Simulation summary

the reactant complex of the gas-phase oxidative addition TaHCp2 + N2H4 → TaH(NH2)2Cp2, triplet / ωB97M-V//ωB97X-D3(BJ) (remark: not checked against measurements; strong spin-orbit coupling is left out) / relative enthalpy at 298 K (vs. separated reactants) -19.8 kJ mol⁻¹
a free-standing (-111) film of 6 cation layers cut from monoclinic (P21/c) ZrO2, with 2 H2O taken up on each face, doped with 2 Al for Zr and 1 O vacancy per 44 Å² cell, dopants in the outermost cation layer / PBEsol on r2SCAN+rVV10 geometries (remark: the same calculation in r2SCAN+rVV10 missed its lab check; includes a lasting rearrangement of the host) / dopant segregation energy referenced to the central layers of the film (negative values favour segregation) -0.960 eV per Al
copper (111) (clean starting surface, added oxygen coverage 13.7 nm⁻²), recoil ejection of Cu from the surface, kick along the outward normal to the Cu atom, which has 4 Cu-Cu and 2 Cu-O bonds to the surface and lies 0.93 Å below the highest atom, 0.66 nm² cell at 0 K, one trajectory after a recoil of 7.974 eV / r2SCAN molecular dynamics / net potential-energy increase ΔEp after 97.8 fs 4.88 eV / net potential-energy increase ΔEp after 121.79 fs 5.47 eV / net potential-energy increase ΔEp after 148.79 fs 5.46 eV / net potential-energy increase ΔEp after 175.79 fs 5.59 eV
amorphous Ga-Zn mixed oxide with a molar Ga-to-Zn ratio of 1:1, O atom (neighbours Ga at 1.91 Å (which has 5 O), Zn at 1.98 Å (4 O), Zn at 2.00 Å (5 O), Zn at 2.02 Å (4 O)), defect-free, quenched sample 8, 1 eV broadening, energy scale calibrated to ZnO's measured peak / r2SCAN with a full core hole (remark: such values missed their lab check; a learned potential made the glass) / oxygen K-edge XAS onset (0.25 Mb cross-section threshold) 532.37 eV / normalized first moment of the O K-edge XAS spectrum over 528–548 eV 538.89 eV / O K-edge XANES peak energy (peak 1 of 3) 535.8 eV / energy of the 2nd of 3 peaks in the O K-edge XANES 537.6 eV / O K-edge absorption peak energy (3rd of 3 peaks) 541.3 eV
Ta(110) with its terrace covered by 0.8 F per nm², etch step *TaF2 + *F → TaF3(g) (the Ta is an adatom, and takes F from the terrace), 1.23 nm² cell / transition-state theory on r2SCAN+rVV10 (remark: not checked against measurements; the products lie above the transition state) / log10(k/s⁻¹) for barrier crossing at 25 °C -4.2 / log10(k/s⁻¹) for barrier crossing at 250 °C 3.2 / log10(k/s⁻¹) for barrier crossing at 600 °C 7.1
the reaction BH2OC(CF3)(CHC(CF3)(O))* → BHOC(CF3)(CHC(CF3)(O))* + H* on Rh(100) / harmonic transition-state theory on RPBE//rev-vdW-DF2 / log10(k_rev/s⁻¹) at 300 °C, per site at unit coverages 8.3 / log₁₀ of the surface reaction probability per collision from the gas phase at 300 °C -1.4
reaction Ru(C2H5)Cp(CO)2* → Ru(CH3CH)Cp(CO)2* + H* on Ru(10-11) / rev-vdW-DF2 (remark: this method puts whole depositions too far uphill; an adsorbate's ring lies on the surface, and has nearly left its metal) / energy change of the surface reaction, each species adsorbed on its own -1.10 eV
densified SiO₂ glass, reaction Si-O + NH3 → Si-NH2 + H-O of one molecule with one Si-O bond, at one 1.62 Å bond picked as typical, with the attacked Si bonded to 4 O, and the leaving O to 2 Si at an angle of 137° to the bond, at the transition state / r2SCAN+rVV10 (remark: the glass is a bond-switching model; the attacked bond doesn't fully break) / Bader atomic charge Q of the attacked silicon centre 3.22 e / Bader charge on the leaving O atom -1.50 e / Bader charge of the molecule-derived N -1.58 e / net atomic charge of the transferred H from Bader analysis 0.60 e
clean Al(111), F atom (bonded to C; F-C 1.34 Å; one of 2 alike) of intact adsorbed hexafluorobutadiene, coverage 0.91 per nm² / RPBE ΔSCF on r2SCAN+rVV10 geometries (remark: its lab check passed, but had no case like this; at best metastable, as a reacted form is lower) / F 1s binding energy (referenced to the Fermi level, calibrated to one measured line) 686.81 eV
bare (110) facet of InAs, etch step (*As)(*Br)InBr2 → the surface without it + InBr3(g) (InBr3 leaving; once the site has reacted with 3 Br2), 1.57 nm² cell / r2SCAN+rVV10 / zero-point vibrational energy correction to the reaction energy, final state the separated products -0.02 eV
β-Si3N4(0001) with 6.0 NH2 and 6.0 NH per nm², band of the scissor of NH2 bonded to Hf and Si (mixed with the scissor of NH2 bonded to Hf; 3 modes per cell) at the reacting site after the step N-HfCl2(NH2)* + NH3 → N-HfCl(NH2)2* + HCl (earlier: HfCl4 binds at N-H and loses Cl as HCl, then NH3 replaces the grafted group's Cl with NH2, releasing HCl), 1.5 nm² cell / r2SCAN+rVV10 (remark: not checked against measurements; the product may have lower forms) / absolute IR intensity A per cell (E-field perpendicular to the surface) 17 km/mol
cubic yttrium oxide, Y monovacancy paired with N replacing O, charge 0, spin 1, on the Y site with 6 O at a mean 2.28 Å, about C1 symmetry, nucleus: O with 1 N at 1.26 Å and 2 Y at 2.61 to 2.63 Å, 1.26 Å from the atom with the most spin / HSE06 hybrid DFT / l = 1 component of the spin population in the atom's PAW sphere 0.428 electrons
C-doped GaAlAs₂ (P-4m2, 1.4×10²¹ cm⁻³, 6.25% of As sites substituted), ordered alloy, periodic array of neutral dopants, at the undoped r2SCAN lattice, no spin-orbit coupling / r2SCAN meta-GGA (remark: the same calculation in HSE06 missed its lab check) / rigid-band optical effective mass of the undoped host along the c axis at the same hole density 0.510 mₑ / conductivity effective mass perpendicular to c for the undoped host with rigid bands at the same hole concentration 0.510 mₑ
the gas-phase ligand exchange Ga(CH3)2F + Al(CH3)3 → Ga(CH3)3 + Al(CH3)2F / ωB97X-D3(BJ) / d(Ga–C) of the new bond in the first product 1.97 Å / MBO of the newly formed Ga–C bond in product 1 1.03 / q_Ga (Hirshfeld, product 1) 0.52 e / r_Al–F (new bond in product 2) 1.67 Å / MBO(Al–F) for the new bond in the second product 1.06 / net charge on Al in the second product from Hirshfeld population analysis 0.65 e
Hf_1 on Mo(211) / transition-state theory on PBEsol with r2SCAN+rVV10's prefactor (remark: the same calculation in r2SCAN+rVV10 missed its lab check on barriers) / hopping rate per path in the easiest direction at 25 °C 70000 s⁻¹ / hopping rate per path in the easiest direction at 100 °C 2.2e+06 s⁻¹ / hopping rate per path in the easiest direction at 250 °C 1.1e+08 s⁻¹ / hopping rate per path in the easiest direction at 400 °C 9.4e+08 s⁻¹
ordered Mg₀.₅Zn₀.₅O (space group Pmc2₁, orthorhombic), Co replacing Zn, an ordered alloy / HSE06 hybrid DFT (remark: a further charge may be stable; this method missed its lab check) / maximum stable charge state, q_max 1 e / lowest thermodynamically stable charge state 0.00 e